crystal & case & theory & remark & relative energy of the doublet state with respect to the quartet [kJ mol⁻¹] \\
\hline
gaseous Co(acac)(OOH) & acac: acetylacetonate & ωB97M-V//ωB97X-D3(BJ) & - & 31.7 \\
gaseous Co(EtCp)(HCOO) & - & PW6B95-D3(BJ)//ωB97X-D3(BJ) & a ground state's spin is unsure & 25.8 \\
gaseous Rh(NH2)2F4 & - & r²SCAN-D4//ωB97X-D3(BJ) & the doublet is spin-contaminated, so the true gap may be twice this & 42.5 \\